Relaxed structures from a DFT study of a regular Si-O bond near the interface of nitrided SiO2 on Si0.75Ge0.25(110) strained to Si

They can include metastable forms and reference structures, such as a clean host or a free molecule. Learned potentials proposed many of the starting structures, and made any amorphous part.

A reaction's end (Ge24H6N8O68Si131), relaxed in r2SCAN:
237
Lattice="10.8886 0 0 0 11.5491 0 -0.7137 -0.4219 31.6983" pbc="T T T"
Si 1.347 7.775 0.51
Si 2.521 5.643 0.675
Si 7.765 1.777 0.861
Si 7.959 5.515 0.923
Si 6.686 7.492 0.896
Si 2.811 9.544 0.874
Si 6.548 11.348 0.919
Si 7.957 9.455 1.01
Si 1.238 11.349 0.979
Si 2.34 1.885 1.076
Si 6.514 3.699 1.141
Si 1.069 3.856 1.097
Ge 10.793 7.608 2.606
Si 9.316 1.782 2.709
Si 3.778 5.723 2.736
Si 9.315 5.697 2.824
Si 3.784 1.744 2.932
Si 10.593 3.758 2.946
Ge 5.305 7.537 2.856
Si 3.956 9.5 2.886
Si 9.342 9.513 2.887
Si 5.225 11.429 2.869
Si 10.715 11.416 2.88
Ge 5.098 3.743 2.992
Si 7.948 1.807 4.67
Si 2.495 5.676 4.716
Si 1.13 7.569 4.716
Si 1.143 3.757 4.798
Si 6.621 3.752 4.825
Si 7.982 5.682 4.78
Si 6.602 7.554 4.848
Ge 2.517 9.495 4.793
Ge 7.969 9.503 4.837
Si 1.093 11.408 4.845
Si 6.586 11.458 4.781
Ge 2.466 1.784 4.883
Ge 9.282 1.787 6.673
Si 3.884 5.658 6.654
Si 9.322 5.694 6.71
Si 10.681 7.598 6.686
Ge 3.909 1.813 6.829
Si 5.282 3.763 6.751
Ge 10.699 3.759 6.762
Si 5.234 7.581 6.751
Si 3.897 9.507 6.757
Si 9.314 9.494 6.803
Si 5.277 11.409 6.752
Si 10.659 11.395 6.76
Ge 2.523 5.663 8.635
Si 1.139 7.608 8.636
Si 7.943 1.798 8.661
Si 1.157 3.713 8.726
Si 6.597 3.717 8.68
Ge 7.956 5.671 8.668
Si 6.569 7.608 8.699
Si 2.539 9.486 8.68
Si 7.962 9.502 8.727
Ge 1.151 11.427 8.708
Si 6.611 11.419 8.694
Si 2.521 1.824 8.768
Si 9.307 1.794 10.587
Si -0.187 3.687 10.643
Ge 5.231 3.737 10.636
Si 3.884 5.694 10.594
Si -0.172 7.631 10.613
Si 5.238 7.594 10.636
Si 3.846 9.47 10.637
Si -0.221 -0.121 10.667
Ge 5.225 -0.132 10.666
Si 3.838 1.807 10.7
Ge 9.366 5.665 10.654
Si 9.32 9.511 10.654
Si 7.94 1.792 12.498
Ge 2.489 5.675 12.524
Si 1.174 -0.13 12.572
Si 6.582 -0.098 12.648
Si 1.149 3.694 12.575
Si 6.596 3.695 12.585
Ge 7.939 5.664 12.636
Si 1.12 7.63 12.582
Si 6.551 7.598 12.585
Si 2.529 9.509 12.584
Ge 7.967 9.509 12.64
Si 2.526 1.784 12.653
Ge 9.299 1.799 14.436
Ge -0.165 -0.154 14.545
Si -0.231 3.747 14.466
Si 5.23 3.673 14.484
Ge 3.921 5.654 14.493
Si -0.214 7.594 14.536
Si 5.259 7.64 14.533
Si 3.894 9.549 14.515
Si 5.282 -0.125 14.634
Si 3.865 1.766 14.617
Si 9.34 5.669 14.572
Si 9.32 9.491 14.624
Ge 7.924 1.775 16.42
Si 1.091 3.72 16.374
Si 6.543 3.692 16.396
Si 2.495 5.589 16.383
Ge 1.272 7.615 16.417
Si 6.669 7.665 16.424
Si 2.428 1.819 16.515
Ge 7.916 5.643 16.511
Si 2.584 9.591 16.456
Si 6.587 -0.204 16.65
Si 1.113 -0.13 16.566
Si 8.083 9.518 16.637
Si 3.935 5.646 18.183
Si 5.224 7.577 18.22
Si 9.287 1.836 18.339
Si -0.194 3.749 18.32
Si 5.237 3.725 18.316
Si 9.43 5.697 18.34
Si 3.76 1.795 18.441
Si -0.016 7.505 18.384
Si -0.249 -0.058 18.536
Si 5.091 -0.094 18.548
Si 3.803 9.395 18.459
Si 9.486 9.391 18.616
H 8.25 1.81 19.4
O 0.916 3.917 19.55
O 6.348 4.021 19.54
O 3.195 5.855 19.642
O 2.734 8.928 19.647
O 5.967 7.476 19.686
O 0.685 0.316 19.845
O 9.061 5.929 19.959
N 0.652 7.097 19.992
O 8.628 9.062 19.994
O 5.647 0.419 20.073
N 3.176 1.42 20.099
Si 1.851 8.088 20.747
Si 1.689 1.069 20.859
H 9.288 2.901 20.9
Si 4.633 1.3 21.041
Si 10.289 6.352 20.981
Si 5.994 4.063 21.134
H 9.676 2.327 21.156
Si 1.066 3.922 21.175
Si 3.451 5.713 21.239
O 4.954 2.859 21.332
Si 5.921 7.164 21.268
N 5.19 5.577 21.538
Si 8.548 8.487 21.518
O 0.995 2.357 21.587
O 1.101 9.251 21.603
O 2.529 4.452 21.663
N -0.2 4.904 21.846
O 7.425 7.349 21.755
N 2.826 7.188 21.903
O 9.84 7.593 21.936
O 7.307 3.608 21.982
O 2.053 0.098 22.082
O 5.138 8.329 22.093
O 8.299 9.79 22.419
O 4.693 0.66 22.517
O 8.233 0.932 22.602
Si 1.709 10.231 22.73
Si 3.807 8.142 22.998
Si 7.792 2.458 23.053
O 3.062 9.543 23.297
Si 10.02 4.524 23.406
Si 8.036 11.042 23.385
O 9.161 3.136 23.631
Si 5.503 0.771 23.916
O 9.012 5.696 23.877
O 0.643 10.476 23.883
O 6.459 2.125 23.982
O 6.525 11.056 23.982
O 0.493 4.468 24.295
O 4.239 7.565 24.453
O 9.045 10.862 24.627
O 6.764 6.873 24.728
O 4.387 0.684 25.096
Si -0.329 10.648 25.133
Si 8.179 6.206 25.174
Si 5.344 6.991 25.495
O 0.807 6.84 25.594
Si 0.942 5.206 25.652
O 4.847 5.528 25.916
O 9.063 7.363 25.874
O 0.057 0.434 25.968
O 2.41 4.662 26.065
H 7.906 5.092 26.09
O -0.153 9.333 26.069
Si -0.341 7.749 26.355
Si 4.125 -0.066 26.508
O 4.949 10.115 26.499
O -0.225 4.793 26.701
Si 3.849 4.698 26.843
O 5.558 7.748 26.925
O 2.598 11.079 26.922
O 4.651 3.297 27.05
Si -0.43 0.825 27.459
O 8.972 0.18 27.605
Si 5.62 9.196 27.634
O 4.731 0.815 27.711
O -0.438 2.406 27.704
O 7.141 9.706 27.842
O -0.247 7.461 27.945
Si -0.171 3.953 28.063
Si 4.845 2.297 28.311
O 3.602 5.334 28.319
Si 1.894 10.752 28.36
O 0.611 0.163 28.519
O 1.498 9.206 28.619
Si 8.208 10.674 28.562
O 1.289 4.174 28.697
O 9.63 4.56 29.092
O 4.812 9.239 29.069
O 6.2 2.284 29.195
Si 0.711 7.887 29.169
O 9.347 9.731 29.216
O 3.633 2.698 29.285
Si 2.34 5.228 29.341
O 1.785 6.728 29.461
O 2.965 11.072 29.549
O 7.449 -0.007 29.694
O 8.603 2.4 29.97
Si 7.267 1.53 30.185
Si 4.004 10.026 30.254
Si 9.141 3.842 30.453
H 2.7 0.98 30.73
N -0.1 8.031 30.696
Si 9.676 9.347 30.748
Si 3.431 3.1 30.839
N 2.657 4.651 30.925
O 8.089 4.803 31.215
O 3.131 9.078 31.249
O 4.981 10.907 31.189
N 2.616 1.736 31.404
O -0.504 3.492 31.398
H 5.073 7.107 31.405
O 8.286 8.939 31.438
O -0.567 10.666 31.45
O 4.883 3.338 31.486

A reaction's end (Ge24H6N8O68Si131), relaxed in r2SCAN:
237
Lattice="10.8886 0 0 0 11.5491 0 -0.7137 -0.4219 31.6983" pbc="T T T"
Si 1.349 7.772 0.503
Si 2.518 5.637 0.687
Si 7.77 1.771 0.871
Si 7.947 5.507 0.922
Si 6.679 7.488 0.887
Si 2.812 9.543 0.862
Si 6.552 11.342 0.915
Si 7.958 9.447 0.998
Si 1.232 11.344 0.973
Si 2.334 1.877 1.081
Si 6.509 3.688 1.147
Si 1.07 3.849 1.119
Ge 10.79 7.606 2.596
Si 9.315 1.777 2.716
Si 3.773 5.72 2.741
Si 9.313 5.695 2.808
Ge 5.298 7.535 2.846
Si 3.78 1.734 2.93
Si 3.951 9.498 2.876
Si 9.335 9.506 2.878
Si 5.225 11.423 2.862
Si 10.709 11.408 2.873
Ge 5.086 3.735 2.989
Si 10.587 3.755 2.957
Si 7.94 1.804 4.671
Si 2.487 5.673 4.716
Si 1.125 7.568 4.706
Si 6.613 3.748 4.817
Si 1.138 3.752 4.801
Si 7.971 5.679 4.75
Si 6.592 7.551 4.837
Ge 2.51 9.493 4.781
Ge 7.96 9.498 4.828
Si 1.082 11.402 4.838
Si 6.581 11.454 4.776
Ge 2.456 1.776 4.876
Ge 9.272 1.785 6.675
Si 5.268 3.758 6.738
Si 3.872 5.655 6.652
Si 9.316 5.691 6.666
Si 5.219 7.58 6.739
Si 10.673 7.597 6.671
Si 3.886 9.507 6.745
Si 5.269 11.406 6.744
Ge 3.897 1.806 6.82
Ge 10.689 3.755 6.757
Si 9.303 9.489 6.793
Si 10.644 11.391 6.75
Ge 2.505 5.661 8.63
Ge 7.938 5.669 8.6
Si 1.127 7.61 8.624
Si 7.931 1.796 8.665
Si 1.144 3.706 8.721
Si 6.584 3.713 8.662
Si 6.555 7.607 8.682
Si 2.524 9.489 8.664
Si 7.95 9.497 8.716
Ge 1.13 11.425 8.699
Si 6.604 11.416 8.685
Si 2.505 1.816 8.754
Si 9.283 1.791 10.605
Si -0.206 3.682 10.633
Ge 5.209 3.729 10.611
Si 3.869 5.691 10.583
Ge 9.354 5.665 10.557
Si -0.188 7.633 10.598
Si 5.216 7.597 10.616
Si 3.833 9.477 10.616
Ge 5.22 -0.134 10.654
Si 10.645 -0.122 10.658
Si 3.827 1.795 10.68
Si 9.297 9.51 10.651
Si 7.914 1.793 12.529
Ge 2.474 5.671 12.513
Ge 7.901 5.664 12.487
Si 1.151 -0.13 12.559
Si 2.518 1.771 12.63
Si 1.152 3.676 12.555
Si 6.564 3.692 12.558
Si 1.12 7.638 12.562
Si 6.521 7.602 12.565
Si 2.518 9.517 12.562
Ge 7.938 9.511 12.64
Si 6.546 -0.097 12.661
Si 9.365 5.657 14.321
Si -0.227 3.739 14.436
Ge -0.197 -0.148 14.531
Ge 9.272 1.809 14.485
Si 5.202 3.667 14.465
Ge 3.895 5.656 14.489
Si -0.229 7.591 14.497
Si 5.236 7.644 14.528
Si 3.848 9.539 14.517
Si 5.232 -0.121 14.65
Si 3.814 1.781 14.622
Si 9.302 9.487 14.619
Ge 8.024 5.622 16.215
Si 6.56 3.729 16.338
Si 0.994 3.778 16.424
Si 2.461 5.595 16.38
Si 6.707 7.607 16.371
Si 2.493 9.568 16.442
Si 1.075 -0.112 16.549
Ge 7.909 1.791 16.508
Si 2.356 1.863 16.527
Ge 1.167 7.573 16.461
Si 6.58 -0.204 16.645
Si 8.066 9.502 16.637
Si 3.931 5.654 18.156
Si 5.236 7.574 18.159
Si 5.237 3.735 18.258
Si 9.105 5.771 18.32
Si 3.75 1.804 18.415
Si -0.34 3.887 18.375
Si 3.798 9.391 18.379
Si 5.07 -0.098 18.512
Si -0.257 -0.031 18.532
Si 9.288 1.886 18.453
Si -0.135 7.459 18.458
Si 9.489 9.419 18.621
H 7.709 6.099 18.758
O 6.344 3.968 19.501
H 8.393 1.869 19.646
O 0.801 4.084 19.581
O 3.199 5.885 19.62
O 2.784 8.912 19.616
O 5.844 7.588 19.701
O 0.731 0.254 19.826
O 5.626 0.391 20.048
N 3.181 1.445 20.093
N 0.654 7.12 20.055
O 8.692 9.098 20.05
O 9.185 5.811 20.34
H 8.335 6.159 20.685
Si 1.915 8.105 20.728
Si 1.69 1.068 20.831
Si 4.637 1.279 21.029
Si 6.018 4.023 21.092
Si 1.099 3.94 21.175
Si 3.492 5.702 21.203
Si -0.421 6.406 21.209
Si 5.919 7.161 21.244
O 4.991 2.827 21.35
O 0.933 2.362 21.491
N 5.232 5.556 21.488
Si 8.581 8.505 21.55
O 2.604 4.409 21.604
O 7.491 7.271 21.601
O 1.179 9.266 21.601
O 7.369 3.587 21.9
N 2.897 7.191 21.885
N -0.016 4.95 22.025
O 2.064 0.139 22.09
O 9.874 7.659 22.079
O 5.249 8.284 22.197
O 4.717 0.632 22.508
O 8.223 0.903 22.541
O 8.174 9.737 22.471
Si 1.778 10.252 22.728
Si 7.814 2.439 22.989
Si 3.857 8.132 23.017
O 3.144 9.56 23.267
Si 8.031 11.048 23.387
Si 10.081 4.459 23.485
O 9.206 3.074 23.56
Si 5.513 0.795 23.911
O 6.477 2.15 23.927
O 9.04 5.62 23.929
O 0.731 10.464 23.906
O 6.549 11.098 24.042
O 0.493 4.334 24.442
O 4.237 7.547 24.483
O 9.109 10.877 24.565
O 6.781 6.837 24.718
O 4.399 0.717 25.095
Si -0.284 10.653 25.118
Si 8.194 6.183 25.2
Si 5.367 6.98 25.506
O 0.807 6.826 25.568
Si 0.959 5.196 25.717
O 9.072 7.365 25.861
O 0.074 0.438 25.965
O 4.879 5.524 25.951
O 2.437 4.683 26.12
H 7.913 5.1 26.15
O -0.144 9.332 26.05
Si -0.329 7.749 26.34
Si 4.136 -0.053 26.501
O 4.945 10.117 26.48
O -0.205 4.855 26.788
Si 3.882 4.699 26.884
O 5.596 7.76 26.917
O 2.607 11.097 26.915
O 4.675 3.294 27.072
Si -0.417 0.834 27.456
O 8.984 0.193 27.602
Si 5.631 9.212 27.621
O 4.753 0.81 27.711
O -0.42 2.418 27.694
O 7.148 9.733 27.82
O -0.23 7.474 27.93
Si -0.15 3.953 28.107
Si 4.858 2.286 28.329
O 3.637 5.327 28.362
Si 1.906 10.758 28.354
O 0.621 0.167 28.515
O 1.515 9.21 28.61
Si 8.22 10.682 28.556
O 1.316 4.153 28.733
O 9.649 4.554 29.132
O 4.822 9.249 29.055
O 6.21 2.274 29.211
Si 0.725 7.891 29.161
O 9.352 9.727 29.202
O 3.639 2.682 29.294
Si 2.358 5.226 29.364
O 1.792 6.724 29.449
O 2.977 11.079 29.541
O 7.464 -0.014 29.7
O 8.617 2.384 29.969
Si 7.279 1.52 30.198
Si 4.013 10.03 30.246
Si 9.137 3.825 30.476
H 2.688 0.977 30.73
N -0.093 8.03 30.683
Si 9.678 9.342 30.736
Si 3.432 3.09 30.846
N 2.67 4.65 30.946
O 8.067 4.783 31.211
O 3.134 9.082 31.236
O 4.989 10.909 31.182
N 2.602 1.733 31.404
O -0.52 3.474 31.431
H 5.07 7.101 31.393
O 8.288 8.928 31.424
O -0.571 10.663 31.44
O 4.888 3.314 31.486

A reaction's end (Ge24H6N8O68Si131), relaxed in r2SCAN:
237
Lattice="10.8886 0 0 0 11.5491 0 -0.7137 -0.4219 31.6983" pbc="T T T"
Si 1.348 7.774 0.512
Si 2.522 5.642 0.677
Si 7.766 1.775 0.863
Si 7.96 5.513 0.925
Si 6.687 7.491 0.897
Si 2.812 9.542 0.876
Si 6.548 11.346 0.92
Si 7.958 9.454 1.012
Si 1.239 11.348 0.98
Si 2.342 1.884 1.077
Si 6.515 3.697 1.142
Si 1.071 3.855 1.098
Ge 10.794 7.607 2.608
Si 9.317 1.781 2.71
Si 3.779 5.722 2.737
Si 9.317 5.696 2.826
Si 3.786 1.743 2.933
Si 10.595 3.757 2.947
Ge 5.307 7.535 2.857
Si 3.958 9.499 2.888
Si 9.343 9.512 2.888
Si 5.226 11.428 2.87
Si 10.716 11.415 2.881
Ge 5.099 3.742 2.993
Si 7.949 1.807 4.67
Si 2.496 5.675 4.717
Si 1.131 7.569 4.717
Si 1.144 3.757 4.799
Si 6.623 3.751 4.827
Si 7.983 5.681 4.781
Si 6.603 7.553 4.848
Ge 2.518 9.494 4.794
Ge 7.97 9.502 4.838
Si 1.094 11.407 4.846
Si 6.588 11.458 4.782
Ge 2.467 1.783 4.884
Ge 9.284 1.787 6.673
Si 3.886 5.657 6.655
Si 9.324 5.694 6.711
Si 10.683 7.598 6.687
Ge 3.91 1.813 6.83
Si 5.283 3.763 6.752
Ge 10.701 3.759 6.763
Si 5.235 7.581 6.752
Si 3.898 9.506 6.758
Si 9.315 9.494 6.803
Si 5.279 11.409 6.753
Si 10.66 11.395 6.761
Ge 2.525 5.663 8.635
Si 1.141 7.608 8.637
Si 7.944 1.797 8.661
Si 1.159 3.713 8.726
Si 6.599 3.717 8.681
Ge 7.958 5.671 8.669
Si 6.57 7.608 8.7
Si 2.541 9.486 8.681
Si 7.963 9.502 8.727
Ge 1.152 11.427 8.709
Si 6.612 11.419 8.695
Si 2.522 1.824 8.769
Si 9.308 1.794 10.587
Si -0.186 3.687 10.643
Ge 5.233 3.737 10.637
Si 3.885 5.694 10.594
Si -0.17 7.631 10.613
Si 5.239 7.594 10.636
Si 3.848 9.471 10.638
Si -0.219 -0.121 10.668
Ge 5.226 -0.132 10.667
Si 3.839 1.807 10.701
Ge 9.367 5.665 10.654
Si 9.322 9.511 10.655
Si 7.941 1.793 12.498
Ge 2.49 5.675 12.524
Si 1.175 -0.13 12.573
Si 6.584 -0.098 12.649
Si 1.15 3.694 12.575
Si 6.597 3.695 12.585
Ge 7.941 5.665 12.636
Si 1.122 7.63 12.583
Si 6.553 7.598 12.585
Si 2.53 9.509 12.584
Ge 7.968 9.509 12.641
Si 2.527 1.784 12.653
Ge 9.299 1.798 14.437
Ge -0.165 -0.154 14.546
Si -0.23 3.747 14.465
Si 5.231 3.672 14.485
Ge 3.922 5.654 14.493
Si -0.213 7.594 14.537
Si 5.26 7.64 14.534
Si 3.895 9.549 14.516
Si 5.283 -0.125 14.635
Si 3.866 1.766 14.617
Si 9.341 5.669 14.572
Si 9.321 9.491 14.625
Ge 7.925 1.774 16.421
Si 1.091 3.72 16.373
Si 6.543 3.691 16.397
Si 2.495 5.588 16.382
Ge 1.272 7.615 16.418
Si 6.67 7.665 16.424
Si 2.428 1.819 16.515
Ge 7.916 5.642 16.511
Si 2.585 9.591 16.456
Si 1.113 -0.131 16.566
Si 8.083 9.518 16.636
Si 6.587 -0.204 16.651
Si 3.934 5.645 18.183
Si 5.225 7.576 18.22
Si 9.288 1.837 18.34
Si 5.236 3.724 18.316
Si -0.193 3.75 18.319
Si 9.43 5.697 18.34
Si 3.759 1.795 18.442
Si -0.016 7.505 18.384
Si -0.249 -0.058 18.536
Si 5.091 -0.093 18.55
Si 3.804 9.394 18.459
Si 9.486 9.391 18.616
H 8.253 1.814 19.403
O 0.917 3.919 19.548
O 6.348 4.021 19.54
O 3.195 5.855 19.642
O 2.734 8.927 19.646
O 5.967 7.474 19.686
O 0.686 0.313 19.845
O 9.061 5.93 19.959
N 0.652 7.097 19.992
O 8.627 9.061 19.992
O 5.646 0.419 20.075
N 3.175 1.42 20.1
Si 1.851 8.088 20.747
Si 1.688 1.069 20.859
H 9.284 2.91 20.906
Si 4.632 1.3 21.042
Si 10.289 6.352 20.98
H 9.672 2.331 21.149
Si 5.994 4.063 21.134
Si 1.066 3.923 21.173
Si 3.45 5.713 21.239
O 4.953 2.859 21.332
Si 5.921 7.164 21.268
N 5.189 5.577 21.537
Si 8.548 8.487 21.516
O 0.993 2.358 21.584
O 1.102 9.252 21.602
O 2.529 4.452 21.663
N -0.2 4.905 21.845
O 7.425 7.349 21.755
N 2.826 7.188 21.903
O 9.84 7.594 21.935
O 7.306 3.61 21.982
O 2.05 0.1 22.085
O 5.138 8.33 22.091
O 8.299 9.791 22.416
O 4.691 0.662 22.519
O 8.233 0.933 22.6
Si 1.709 10.231 22.73
Si 3.807 8.143 22.997
Si 7.792 2.459 23.053
O 3.064 9.544 23.294
Si 10.02 4.524 23.405
Si 8.036 11.043 23.383
O 9.16 3.138 23.631
Si 5.503 0.771 23.916
O 9.012 5.697 23.876
O 0.645 10.47 23.887
O 6.459 2.126 23.982
O 6.525 11.056 23.98
O 0.492 4.469 24.294
O 4.239 7.566 24.452
O 9.046 10.862 24.625
O 6.764 6.872 24.728
O 4.388 0.684 25.098
Si -0.33 10.646 25.133
Si 8.178 6.203 25.173
Si 5.343 6.991 25.495
O 0.806 6.839 25.597
Si 0.942 5.204 25.653
O 4.845 5.529 25.915
O 9.061 7.356 25.88
O 0.057 0.431 25.969
O 2.409 4.66 26.067
H 7.903 5.085 26.084
O -0.159 9.331 26.071
Si -0.343 7.747 26.357
Si 4.127 -0.066 26.51
O 4.952 10.116 26.501
O -0.226 4.789 26.701
Si 3.849 4.697 26.843
O 5.557 7.747 26.925
O 2.6 11.077 26.923
O 4.652 3.298 27.051
Si -0.43 0.822 27.46
O 8.972 0.178 27.606
Si 5.621 9.194 27.636
O 4.731 0.816 27.713
O -0.437 2.404 27.706
O 7.142 9.703 27.845
O -0.247 7.459 27.948
Si -0.171 3.95 28.064
Si 4.846 2.297 28.313
O 3.602 5.334 28.319
Si 1.895 10.75 28.361
O 0.612 0.161 28.52
O 1.499 9.204 28.62
Si 8.209 10.672 28.564
O 1.289 4.174 28.698
O 9.629 4.557 29.093
O 4.812 9.238 29.07
O 6.201 2.284 29.196
Si 0.712 7.886 29.171
O 9.348 9.73 29.218
O 3.634 2.699 29.287
Si 2.34 5.227 29.342
O 1.786 6.727 29.464
O 2.966 11.07 29.55
O 7.449 -0.008 29.695
O 8.605 2.397 29.973
Si 7.267 1.529 30.186
Si 4.005 10.024 30.256
Si 9.142 3.839 30.454
H 2.703 0.979 30.732
N -0.099 8.031 30.698
Si 9.678 9.346 30.749
Si 3.433 3.099 30.84
N 2.657 4.65 30.927
O 8.091 4.801 31.217
O 4.981 10.905 31.191
O 3.131 9.076 31.251
N 2.619 1.735 31.406
O -0.502 3.491 31.399
H 5.074 7.106 31.406
O 8.287 8.938 31.439
O 4.885 3.339 31.487
O -0.566 10.666 31.452

A reaction's end (Ge24H6N8O68Si131), relaxed in r2SCAN:
237
Lattice="10.8886 0 0 0 11.5491 0 -0.7137 -0.4219 31.6983" pbc="T T T"
Si 1.346 7.772 0.501
Si 2.519 5.639 0.672
Si 7.765 1.775 0.86
Si 7.958 5.513 0.92
Si 6.685 7.491 0.893
Si 2.811 9.54 0.869
Si 6.548 11.345 0.915
Si 7.957 9.453 1.007
Si 1.237 11.345 0.976
Si 2.337 1.881 1.078
Si 6.513 3.697 1.138
Si 1.068 3.853 1.097
Ge 10.793 7.606 2.6
Si 9.315 1.78 2.709
Si 3.777 5.722 2.733
Si 9.315 5.697 2.821
Si 3.784 1.742 2.931
Si 10.591 3.756 2.945
Ge 5.304 7.535 2.852
Si 3.955 9.498 2.882
Si 9.341 9.51 2.884
Si 5.225 11.427 2.865
Si 10.714 11.414 2.876
Ge 5.097 3.741 2.989
Si 7.947 1.806 4.671
Si 2.494 5.675 4.713
Si 1.13 7.569 4.711
Si 1.142 3.756 4.795
Si 6.621 3.751 4.822
Si 7.981 5.682 4.775
Si 6.6 7.553 4.844
Ge 2.517 9.495 4.79
Ge 7.968 9.501 4.834
Si 1.091 11.407 4.841
Si 6.586 11.457 4.778
Ge 2.465 1.783 4.881
Ge 9.28 1.788 6.678
Si 5.282 3.763 6.747
Si 3.884 5.657 6.651
Si 9.322 5.695 6.704
Si 5.232 7.582 6.748
Si 10.681 7.599 6.681
Si 5.279 11.409 6.75
Ge 3.909 1.813 6.825
Ge 10.698 3.759 6.759
Si 3.897 9.508 6.753
Si 9.313 9.494 6.799
Si 10.657 11.396 6.755
Ge 2.522 5.664 8.631
Si 1.14 7.61 8.63
Si 7.943 1.799 8.671
Si 1.157 3.713 8.721
Si 6.597 3.719 8.677
Ge 7.956 5.673 8.66
Si 6.567 7.609 8.696
Si 2.539 9.489 8.676
Si 7.962 9.502 8.724
Ge 1.149 11.429 8.702
Si 6.612 11.42 8.693
Si 2.52 1.824 8.762
Si 9.305 1.797 10.605
Si -0.187 3.688 10.637
Ge 5.228 3.739 10.629
Si 3.88 5.696 10.591
Ge 9.369 5.67 10.641
Si -0.167 7.634 10.608
Si 5.234 7.597 10.632
Si 3.845 9.476 10.633
Si 9.323 9.512 10.65
Si -0.221 -0.117 10.66
Ge 5.226 -0.129 10.664
Si 3.837 1.807 10.694
Si 7.938 1.799 12.525
Ge 2.488 5.674 12.524
Si 1.168 -0.124 12.564
Si 6.586 -0.096 12.647
Si 2.528 1.784 12.647
Si 1.148 3.691 12.568
Si 6.596 3.701 12.573
Ge 7.938 5.669 12.615
Si 1.123 7.635 12.58
Si 6.551 7.604 12.578
Si 2.529 9.517 12.581
Ge 7.968 9.512 12.634
Ge -0.188 -0.14 14.526
Ge 9.277 1.809 14.49
Si -0.236 3.746 14.455
Si 5.241 3.675 14.475
Ge 3.93 5.658 14.486
Si 9.339 5.669 14.544
Si -0.222 7.598 14.526
Si 5.257 7.647 14.526
Si 3.896 9.56 14.512
Si 5.297 -0.119 14.636
Si 3.88 1.768 14.602
Si 9.31 9.494 14.624
Si 1.118 3.725 16.337
Si 6.549 3.695 16.39
Si 2.492 5.603 16.363
Ge 1.262 7.624 16.405
Si 6.646 7.654 16.43
Si 2.546 9.617 16.423
Si 1.105 -0.095 16.523
Si 2.451 1.829 16.496
Ge 7.935 1.786 16.526
Ge 7.93 5.638 16.481
Si 8.077 9.512 16.642
Si 6.591 -0.201 16.667
Si 3.904 5.637 18.18
Si 5.127 7.604 18.198
Si 5.233 3.741 18.298
Si -0.121 3.763 18.295
Si 9.475 5.678 18.302
Si 3.763 1.808 18.442
Si 9.353 1.882 18.436
Si -0.004 7.515 18.387
Si 3.743 9.43 18.421
Si 5.076 -0.094 18.544
Si -0.213 -0.038 18.507
H 7.821 7.549 18.475
Si 9.532 9.433 18.61
H 7.699 7.266 19.148
O 0.976 3.958 19.53
O 6.352 4.051 19.512
O 2.718 8.94 19.64
H 8.503 1.941 19.659
O 3.188 5.811 19.652
O 0.755 0.24 19.809
O 5.636 7.605 19.766
O 9.125 5.834 19.936
N 0.664 7.095 19.994
O 5.637 0.397 20.074
N 3.181 1.439 20.105
O 8.766 9.224 20.063
Si 1.692 1.048 20.842
Si 1.866 8.084 20.75
Si 4.639 1.299 21.039
Si 10.309 6.318 20.97
Si 6.028 4.06 21.112
Si 1.077 3.904 21.158
Si 3.463 5.684 21.246
O 4.991 2.853 21.314
Si 5.87 7.183 21.298
O 0.924 2.329 21.511
N 5.207 5.56 21.545
O 7.433 7.36 21.548
Si 8.58 8.5 21.507
O 1.111 9.23 21.625
O 2.535 4.425 21.684
N -0.187 4.873 21.838
O 7.362 3.572 21.913
N 2.867 7.185 21.896
O 9.828 7.547 21.929
O 2.055 0.094 22.083
O 5.203 8.29 22.278
O 4.686 0.669 22.52
O 8.231 0.895 22.549
O 8.275 9.716 22.502
Si 1.715 10.226 22.738
Si 7.814 2.427 23.002
Si 3.799 8.119 23.06
O 3.06 9.532 23.32
Si 10.021 4.494 23.389
Si 8.034 11.031 23.386
O 9.192 3.086 23.577
Si 5.51 0.78 23.911
O 6.481 2.127 23.943
O 8.982 5.645 23.857
O 0.642 10.479 23.884
O 6.526 11.064 23.985
O 0.482 4.46 24.298
O 4.17 7.526 24.528
O 9.05 10.907 24.627
O 6.743 6.857 24.712
O 4.405 0.694 25.104
Si -0.331 10.656 25.131
Si 8.163 6.184 25.153
Si 5.336 6.968 25.514
Si 0.94 5.205 25.648
O 0.8 6.839 25.583
O 9.057 7.341 25.841
O 4.877 5.495 25.944
O 0.072 0.43 25.975
O 2.413 4.669 26.058
H 7.889 5.082 26.083
O -0.178 9.329 26.054
Si -0.355 7.744 26.337
Si 4.135 -0.073 26.507
O 4.943 10.098 26.49
O -0.221 4.794 26.704
Si 3.848 4.678 26.846
O 5.573 7.735 26.935
O 2.604 11.082 26.921
O 4.627 3.265 27.046
Si -0.427 0.822 27.462
O 8.975 0.178 27.603
Si 5.621 9.189 27.631
O 4.747 0.791 27.721
O -0.443 2.404 27.703
O 7.139 9.71 27.836
O -0.262 7.463 27.93
Si -0.17 3.949 28.062
Si 4.842 2.277 28.315
O 3.604 5.315 28.322
Si 1.895 10.748 28.356
O 0.614 0.161 28.522
O 1.495 9.201 28.605
Si 8.208 10.674 28.559
O 1.291 4.159 28.695
O 9.633 4.56 29.093
O 4.813 9.235 29.066
O 6.199 2.283 29.195
Si 0.704 7.882 29.153
O 9.344 9.728 29.212
O 3.631 2.679 29.289
Si 2.336 5.219 29.337
O 1.774 6.718 29.439
O 2.963 11.063 29.549
O 7.451 -0.008 29.693
O 8.603 2.4 29.967
Si 7.267 1.529 30.183
Si 4.005 10.021 30.251
Si 9.141 3.84 30.452
H 2.698 0.976 30.733
N -0.1 8.027 30.685
Si 9.677 9.343 30.742
Si 3.429 3.094 30.839
N 2.653 4.646 30.922
O 8.089 4.803 31.213
O 3.133 9.072 31.247
O 4.981 10.904 31.186
N 2.616 1.731 31.409
O -0.506 3.488 31.398
H 5.073 7.105 31.402
O 8.287 8.934 31.435
O -0.567 10.662 31.445
O 4.881 3.339 31.484
